Computed values

Q: What does r²SCAN give for YWN3 (R3c, No. 161)?
A: The magnetic moment is 0.00 μB/atom.

Q: What does r²SCAN give for Zn2PBr (Pna2_1, No. 33)?
A: The heat of formation is -0.57 eV/atom.